Computed values

formula; symmetry; system; method; remark; result
hexagonal Hf4C3Ge; P63/mmc; -; LDA; -; near-Fermi-level density of states (DOS, window half-width ≈ 0.4 eV) 0.209 states/eV per atom
trigonal Zr5Si3; P-31m; Ge-on-Si substitution, 1 of 18 replaced; MS-B86bl; -; near-Fermi-level density of states (DOS, window half-width ≈ 0.4 eV) 0.497 states/eV per atom
orthorhombic PdCoTi2Ge2; Amm2; Ir-on-Co substitution (next to 4 Ge, 2 Pd and 6 Ti), 1 of 6 replaced; GGA-PBEsol; -; "near-Fermi-level density of states (DOS, window half-width ≈ 0.4 eV) 0.804 states/eV per atom; spin polarization near EF -0.13 %; total spin magnetic moment of the cell 0.342 Bohr magnetons; largest on-site spin moment 0.313 Bohr magnetons"
orthorhombic CuPS; Pnma; C-on-P substitution, 1 of 8 replaced; r²SCAN; -; near-Fermi-level density of states (DOS, window half-width ≈ 0.4 eV) 0.210 states/eV per atom
orthorhombic TiClI2; Cmcm; neutral vacancy on the Cl sublattice, supercell size: 32 atoms; rVV10; -; "near-Fermi-level density of states (DOS, window half-width ≈ 0.4 eV) 0.899 states/eV per atom; spin polarization near EF 15.24 %; total spin magnetic moment of the cell 0.988 Bohr magnetons; largest on-site spin moment 0.231 Bohr magnetons"
triclinic WTa3S6Te2; P1; neutral vacancy on the S sublattice (site 5 of 6), supercell size: 24 atoms; HSE06+D3(BJ); -; near-Fermi-level density of states (DOS, window half-width ≈ 0.4 eV) 0.383 states/eV per atom
ScAg2Sb; P4/mmm; Nb substituting for Sc, 1 in 8; r2SCAN-L; -; near-Fermi-level density of states (DOS, window half-width ≈ 0.4 eV) 0.356 states/eV per atom
A15 triniobium germanide; Pm-3n; Pb-on-Ge substitution, 1 of 8 replaced; LDA; -; near-Fermi-level density of states (DOS, window half-width ≈ 0.4 eV) 1.109 states/eV per atom
orthorhombic AlInLa; Pnma; Tl-on-In substitution, dopant: Tl, 25%; r²SCAN; -; near-Fermi-level density of states (DOS, window half-width ≈ 0.4 eV) 0.632 states/eV per atom
Ti8C3N4; C2/m; -; GGA-PBEsol; -; near-Fermi-level density of states (DOS, window half-width ≈ 0.4 eV) 0.329 states/eV per atom
monoclinic PtRuO4; P21/c; -; TM; -; near-Fermi-level density of states (DOS, window half-width ≈ 0.4 eV) 0.466 states/eV per atom
rhombohedral Ti4MgS8; R-3m; P-on-S substitution (3-fold site), 1 of 32 replaced; GGA-PBEsol; -; near-Fermi-level density of states (DOS, window half-width ≈ 0.4 eV) 0.410 states/eV per atom
tetragonal AlZn3; I4/mmm; neutral vacancy on the Al sublattice, supercell size: 32 atoms; GGA-PBEsol; -; near-Fermi-level density of states (DOS, window half-width ≈ 0.4 eV) 0.330 states/eV per atom
Ti10Ge3Si3; P-62m; -; GGA-PBEsol; -; near-Fermi-level density of states (DOS, window half-width ≈ 0.4 eV) 0.718 states/eV per atom
orthorhombic Zn3Ca2; Immm; Al-on-Zn substitution (site 1 of 2), dopant: Al, 4.76%; optB88-vdW; -; near-Fermi-level density of states (DOS, window half-width ≈ 0.4 eV) 0.560 states/eV per atom
tetragonal Al4Ni2CoTi; P4/mmm; -; r2SCAN+rVV10; -; near-Fermi-level density of states (DOS, window half-width ≈ 0.4 eV) 0.532 states/eV per atom
tetragonal Al2Ga8Zn; P4/mmm; neutral vacancy on the Ga sublattice (site 2 of 3), supercell size: 33 atoms; mBEEF; -; near-Fermi-level density of states (DOS, window half-width ≈ 0.4 eV) 0.375 states/eV per atom
Chevrel-phase Mo6SrSe8; -; Te-on-Se substitution (3-fold site), 1 of 16 replaced; GGA-PBEsol; -; near-Fermi-level density of states (DOS, window half-width ≈ 0.4 eV) 0.408 states/eV per atom
monoclinic Pt2La3Ge4; C2/m; -; TASK; -; near-Fermi-level density of states (DOS, window half-width ≈ 0.4 eV) 0.390 states/eV per atom
La4Sn3; I-43d; Al substituting for Sn, 1 in 12; PBEsol+D3(BJ); -; near-Fermi-level density of states (DOS, window half-width ≈ 0.4 eV) 0.793 states/eV per atom
trigonal Al4N2PAs; P3m1; neutral interstitial Li atom, supercell size: 32 atoms; rev-vdW-DF2; -; near-Fermi-level density of states (DOS, window half-width ≈ 0.4 eV) 0.126 states/eV per atom
trigonal Cu3Co2Zr3; P31m; neutral antisite Cu on the Zr sublattice, supercell size: 24 atoms; rev-vdW-DF2; -; near-Fermi-level density of states (DOS, window half-width ≈ 0.4 eV) 0.759 states/eV per atom
tetragonal ZnNiIrNb; I-4m2; Cu-on-Ni substitution, 1 of 8 replaced; r2SCAN-L; doubtful: the average over energy may be far from the value at the Fermi level itself, and can even change the other way; near-Fermi-level density of states (DOS, window half-width ≈ 0.4 eV) 0.590 states/eV per atom
tetragonal In2PdRh; P4/mmm; Sn-on-In substitution, 1 of 16 replaced; HSE; -; near-Fermi-level density of states (DOS, window half-width ≈ 0.4 eV) 0.361 states/eV per atom
tetragonal Al5CuHf; P4/mmm; Mn-on-Cu substitution, 1 of 4 replaced; HSE; -; near-Fermi-level density of states (DOS, window half-width ≈ 0.4 eV) 0.277 states/eV per atom
tetragonal BiAg3Se4; I-42m; Hg-on-Ag substitution (site 1 of 2), 1 of 12 replaced; r2SCAN+SOC; -; near-Fermi-level density of states (DOS, window half-width ≈ 0.4 eV) 0.505 states/eV per atom
tetragonal CuRh3; I4/mmm; neutral antisite Cu on the Rh sublattice (site 1 of 2), supercell size: 32 atoms; HSE; -; near-Fermi-level density of states (DOS, window half-width ≈ 0.4 eV) 0.758 states/eV per atom
In6GaTe4Se3; Cm; -; HSE; -; near-Fermi-level density of states (DOS, window half-width ≈ 0.4 eV) 0.335 states/eV per atom
Heusler AlCo2Ti; -; Ta-on-Co substitution, 1 of 16 replaced; r2SCAN+rVV10; doubtful; "near-Fermi-level density of states (DOS, window half-width ≈ 0.4 eV) 0.347 states/eV per atom; spin polarization near EF 57.52 %; total spin magnetic moment of the cell 10 Bohr magnetons; largest on-site spin moment 1.092 Bohr magnetons"
BaNi4O8; R-3m; B substituting for O (site 1 of 2), 1 in 16; r²SCAN; -; "near-Fermi-level density of states (DOS, window half-width ≈ 0.4 eV) 0.172 states/eV per atom; spin polarization near EF 61.46 %; total spin magnetic moment of the cell 9 Bohr magnetons; largest on-site spin moment 1.556 Bohr magnetons"
orthorhombic distrontium copper trioxide; Immm; Cd-on-Sr substitution, 1 of 10 replaced; HSE; -; near-Fermi-level density of states (DOS, window half-width ≈ 0.4 eV) 0.097 states/eV per atom
TaW3S7Te; P3m1; Se substituting for S (site 3 of 7), 1 in 28; HSE06+D3(BJ); -; near-Fermi-level density of states (DOS, window half-width ≈ 0.4 eV) 0.169 states/eV per atom